Formula & Theory & Remark & Result \\
\hline
non-crystalline Hf–Al–Y–O–N (21.7 at.% Hf, 11.6 at.% Al, 6.8 at.% Y, 37.7 at.% O and 22.2 at.% N) & DFT (r2SCAN) & a learned potential made the glass & static dielectric constant ε$_0$ 18.2 \\
non-crystalline In–Ga–Zn–Zr–O (18.9 at.% In, 11.5 at.% Ga, 8.2 at.% Zn, 2.5 at.% Zr and 58.8 at.% O) & r²SCAN with HSE06's shift & a learned potential made the glass & refractive index n at λ = 633 nm 2.054 \\
amorphous Al62Si21Ti17 oxide & r²SCAN with HSE06's shift & a learned potential made the glass & calculated Tauc band gap 4.39 eV; refractive index n at λ = 633 nm 1.765 \\
non-crystalline Si–Al–O–N (25.9 at.% Si, 12.2 at.% Al, 45.8 at.% O and 16.1 at.% N) & r²SCAN with HSE06's shift & a learned potential made the glass & calculated Tauc band gap 5.85 eV; refractive index n at λ = 633 nm 1.701 \\
non-crystalline Ta–Nb–Zr–Hf–O (16 at.% Ta, 6.2 at.% Nb, 4.4 at.% Zr, 3 at.% Hf and 70.4 at.% O) & r²SCAN with HSE06's shift & a learned potential made the glass & calculated Tauc band gap 4.51 eV; refractive index n at λ = 633 nm 2.128 \\
non-crystalline GeSbSe (atomic ratio Ge:Sb:Se = 34:12:54) & r²SCAN+rVV10 & a learned potential made the glass & ρ 4.790 g/cm3; E 21.6 GPa; average coordination number 2.82; mean nearest-neighbour bond distance 2.500 angstrom; formation energy E$_f$ -0.145 eV/atom \\
amorphous La73Si19Hf8 oxide & DFT (r2SCAN) & a learned potential made the glass & static dielectric constant ε$_0$ 21.8 \\
non-crystalline Nb–Ta–Hf–O (15.6 at.% Nb, 10.7 at.% Ta, 2.6 at.% Hf and 71.1 at.% O) & DFT (r2SCAN) & a learned potential made the glass & static dielectric constant ε$_0$ 21.9 \\